First-principles data

Sr3Mn2O6 (I4/mmm) by r2SCAN → density ρ 5.31 g/cm^3, energy above the convex hull of competing phases 22 meV/atom, cohesion energy 5.32 eV/atom
tetragonal intermetallic ScCu2 (I4/mmm, tetragonal) by r2SCAN → density ρ 6.42 g/cm^3, energy above the convex hull of competing phases -6 meV/atom, cohesion energy 4.18 eV/atom, D(EF) 0.36 per eV per atom
tetragonal neodymium zirconium antimonide (NdZrSb) (I4/mmm, tetragonal) by PBEsol → density ρ 7.64 g/cm^3, energy above the convex hull of competing phases -38 meV/atom, D(EF) 1.03 per eV per atom
monoclinic intermetallic Ta6W3Ru (P21/m, monoclinic) by r2SCAN → density ρ 17.21 g/cm^3, energy above the convex hull of competing phases 13 meV/atom, cohesion energy 7.98 eV/atom, D(EF) 0.52 per eV per atom
Ba2VO(PO4)2 (C2/c) by r2SCAN+U → density ρ 4.12 g/cm^3, energy above the convex hull of competing phases -19 meV/atom
rhombohedral intermetallic Ta2Nb3Mo2 (R-3m, rhombohedral) by r2SCAN → density ρ 11.47 g/cm^3, energy above the convex hull of competing phases 11 meV/atom, cohesion energy 6.71 eV/atom, D(EF) 0.94 per eV per atom
monoclinic silver mercury bromide (AgHgBr3) (P21/m, monoclinic) by r2SCAN+D4 → density ρ 6.19 g/cm^3, energy above the convex hull of competing phases 44 meV/atom
Ba2ZnMoO6 (Fm-3m) by r2SCAN → density ρ 6.62 g/cm^3, energy above the convex hull of competing phases -6 meV/atom, cohesion energy 5.41 eV/atom
CaTh31 (Pm-3m) by r2SCAN → density ρ 11.62 g/cm^3, energy above the convex hull of competing phases 30 meV/atom, cohesion energy 5.77 eV/atom, D(EF) 1.22 per eV per atom
triclinic BiSeS5 (P1, triclinic) by r2SCAN+rVV10 → density ρ 3.74 g/cm^3, energy above the convex hull of competing phases 140 meV/atom, cohesion energy 2.97 eV/atom
orthorhombic platinum titanium silicide (Pt2TiSi) (Cmcm, orthorhombic) by r2SCAN → density ρ 12.89 g/cm^3, energy above the convex hull of competing phases 51 meV/atom, cohesion energy 6.11 eV/atom, D(EF) 0.51 per eV per atom
trigonal titanium tungsten oxide (TiW2O8) (P-3m1, trigonal) by optB86b-vdW → density ρ 5.40 g/cm^3, energy above the convex hull of competing phases 89 meV/atom
trigonal thallium niobium telluride (TlNb12Te16) (P-3, trigonal) by r2SCAN+rVV10 → density ρ 7.63 g/cm^3, energy above the convex hull of competing phases -1 meV/atom, cohesion energy 4.82 eV/atom, D(EF) 0.41 per eV per atom
MgHgSi2As4 (I-4) by r2SCAN+rVV10 → density ρ 5.15 g/cm^3, energy above the convex hull of competing phases 18 meV/atom, cohesion energy 3.28 eV/atom
SrMg8Ga4 (I4/mmm) by BEEF-vdW → density ρ 3.21 g/cm^3, energy above the convex hull of competing phases 29 meV/atom, D(EF) 0.39 per eV per atom
hexagonal Ga2TeSe (P-6m2, hexagonal) by r2SCAN+rVV10 → density ρ 5.25 g/cm^3, energy above the convex hull of competing phases 32 meV/atom, cohesion energy 3.33 eV/atom
ZnNiGeO4 (P4122) by r2SCAN+U → density ρ 6.09 g/cm^3, energy above the convex hull of competing phases 48 meV/atom
monoclinic zirconia (P21/c, monoclinic) by r2SCAN → density ρ 5.78 g/cm^3, energy above the convex hull of competing phases -364 meV/atom, cohesion energy 7.53 eV/atom [lab value: density = 5.826 g/cm³ (baddeleyite), cohesive energy = 7.59 eV per atom (atomization enthalpy at 298 K, from measured heats, thermochemical cycle)]
triclinic Ag16MnGe7O24 (P1, triclinic) by HSE06 → density ρ 6.30 g/cm^3, energy above the convex hull of competing phases 36 meV/atom
Ag15PbCdIn15Se16S16 (C2), no spin by HSEsol → density ρ 5.49 g/cm^3
orthorhombic zirconium tungsten nitride (Zr3WN6) (Cmc21, orthorhombic) by r2SCAN → density ρ 7.19 g/cm^3, energy above the convex hull of competing phases -11 meV/atom, cohesion energy 6.79 eV/atom
zinc-blende magnesium selenide by r2SCAN+rVV10 → density ρ 3.29 g/cm^3, energy above the convex hull of competing phases 24 meV/atom, cohesion energy 3.71 eV/atom [lab value: MgSe (phase not stated): cohesive energy = 662 kJ/mol (heats of formation); MgSe (rock salt, Fm-3m): density = 4.21 g/cm³]
orthorhombic intermetallic Ag6ZnSn (Amm2, orthorhombic) by r2SCAN → density ρ 9.76 g/cm^3, energy above the convex hull of competing phases 41 meV/atom, cohesion energy 2.72 eV/atom, D(EF) 0.27 per eV per atom
hexagonal Sc10Ge3Sb3 (P-62m, hexagonal) by r2SCAN → density ρ 4.99 g/cm^3, energy above the convex hull of competing phases 30 meV/atom, cohesion energy 4.64 eV/atom, D(EF) 0.71 per eV per atom
monoclinic zirconium platinum silicide (Zr2PtSi2) (C2/m, monoclinic) by r2SCAN → density ρ 8.42 g/cm^3, energy above the convex hull of competing phases 40 meV/atom, cohesion energy 6.36 eV/atom, D(EF) 0.48 per eV per atom
monoclinic MoGa15Si8Te8 (C2, monoclinic) by r2SCAN+rVV10 → density ρ 4.86 g/cm^3, energy above the convex hull of competing phases 165 meV/atom, cohesion energy 3.53 eV/atom
tetragonal magnesium mercury telluride (MgHg4Te5) (I-4m2, tetragonal) by r2SCAN+rVV10 → density ρ 7.05 g/cm^3, energy above the convex hull of competing phases 7 meV/atom, cohesion energy 2.04 eV/atom
orthorhombic iron diboride (Pnma, orthorhombic) by r2SCAN+rVV10 → density ρ 6.08 g/cm^3, energy above the convex hull of competing phases 31 meV/atom, cohesion energy 6.00 eV/atom
cubic Ga4As3P (P-43m, cubic) by r2SCAN → density ρ 5.02 g/cm^3, energy above the convex hull of competing phases 5 meV/atom, cohesion energy 3.38 eV/atom
Ruddlesden-Popper Sr4Fe3O10 by r2SCAN → density ρ 5.53 g/cm^3, energy above the convex hull of competing phases -3 meV/atom, cohesion energy 5.30 eV/atom, D(EF) 0.11 per eV per atom
tetragonal barium ytterbium copper oxide (Ba7YbCu16O16) (I-42m, tetragonal) by r2SCANh → density ρ 6.25 g/cm^3, energy above the convex hull of competing phases 60 meV/atom
orthorhombic sodium cerium iron arsenide (NaCeFe4As4) (Cmmm, orthorhombic) by r2SCAN → density ρ 6.07 g/cm^3, energy above the convex hull of competing phases 21 meV/atom, cohesion energy 4.02 eV/atom, D(EF) 0.14 per eV per atom